Computed values

rev-vdW-DF2//r2SCAN+rVV10 gives the reaction Si-H* + InMe2(dmp) → Si-InMe(dmp)* + CH4 (ligand exchange on a hydrogen-ended surface; dmp = 3-dimethylaminopropyl) on H-saturated Si(100)-2×1 (two H per dimer, one on each Si) (1.18 nm² cell) (remark: not checked against measurements; includes a rearrangement after desorption) an overall barrier (largest rise from any state to a later one, desorption included) of 1.18 eV.